First-principles data

Task: estimate the r2SCAN+U result for the strontium cobalt iridium oxide Sr$_{4}$CoIr$_{3}$O$_{12}$ (P-1, triclinic).
Answer: number of electrons in occupied 3d states per Co atom 7.1, barycentre of the filled part of the Co 3d band referenced to the Fermi energy -3.60 eV, number of electrons in occupied 5d states per Ir atom 6.5, barycentre of the filled part of the Ir 5d band referenced to the Fermi energy -4.26 eV, number of electrons in occupied 2p states per O atom 5.1 and barycentre of the filled part of the O 2p band referenced to the Fermi energy -3.86 eV